First-principles data

Calculations on La₃Fe₂O₁₀ (#12) with r²SCAN+U yield a one-dimensional rms displacement of La atoms at 0 K of 0.037 angstrom, a one-dimensional rms displacement of Fe atoms at 0 K of 0.038 angstrom and a one-dimensional rms displacement of O atoms at 0 K of 0.059 angstrom.
Calculations on MgZnPdF₆ (#163) with r²SCAN and HSE06 yield an electronic part of the relative permittivity (εel) of 2.45, an ionic part of the relative permittivity of 3.51, a refraction index of 1.56, a birefringence magnitude of 0.008, an optical reflectivity at photon energies below Eg of 0.048 and an electronic polarisability of 8.38 Å³ per formula unit.
With r²SCAN+U, we obtain for Cs₂NaVF₆ (#12) an E_form of -3.2 eV per atom.
Calculations on BaGaAsO (#186) with HSE06 yield an electronic part of the relative permittivity (εel) of 7.21, a refraction index of 2.69, a birefringence magnitude of 0.695, an optical reflectivity at photon energies below Eg of 0.209 and an electronic polarisability of 14.8 Å³ per formula unit.
Calculations on Ba₅CrN₅ (#12) (600 K) with r²SCAN+rVV10 yield a median group velocity vg of the heat carriers in the most thermally resistive direction of 1.1 km s⁻¹ and a τ_median of heat carriers along the axis of smallest κ of 17 ps.
Calculations on δ-LaB₃O₆ with r2SCAN yield a position of the strongest infrared absorption band of 973 cm^-1, an absolute infrared intensity of the most intense band of 1264 km/mol, a total infrared intensity of 10232 km/mol and a max. polar LO freq. of 1275 cm^-1.
Calculations on CsBi₂CuS₄ (#36) with r²SCAN+rVV10 yield an E_form of -0.7 eV per atom.
Calculations on p-type conduction in SmNbO₄ (#15) with r²SCAN+SOC yield a peak thermoelectric power factor per relaxation time at 300 K of 13 ×10¹⁰ W/(m K² s), a peak thermoelectric power factor per relaxation time at 600 K of 26 ×10¹⁰ W/(m K² s) and a peak thermoelectric power factor per relaxation time at 900 K of 32 ×10¹⁰ W/(m K² s).
With r²SCAN+rVV10, we obtain for CuSeO₃ (#14) a constant-volume specific heat capacity at 298 K of 0.500 J/g·K.
With r²SCAN+U, we obtain for LaV(PO₄)₂ (#5) (300 K) a κph ∥ a of 2.6 W m-1 K-1, a κL along b of 3.8 W m-1 K-1 and a c-axis lattice thermal conductivity of 2.6 W m-1 K-1.
With r2SCAN, we obtain for Zr6ON (R-3) a plasma frequency of 2.5 eV, a r.m.s. band velocity at the Fermi level of 0.29 ×10⁶ m/s, a spin-summed density of states at the Fermi energy of 0.54 per eV per atom, an electron–phonon coupling constant λ of 0.35, a transport electron-phonon coupling constant of 0.36 and a phonon energy at 50% of the integrated transport EPC strength λtr of 20 meV.
Calculations on p-type conduction in YScO₂Te (#11) with HSE06+SOC yield a peak thermoelectric power factor per relaxation time at 300 K of 9.2 ×10¹⁰ W/(m K² s), a peak thermoelectric power factor per relaxation time at 600 K of 23 ×10¹⁰ W/(m K² s) and a peak thermoelectric power factor per relaxation time at 900 K of 33 ×10¹⁰ W/(m K² s).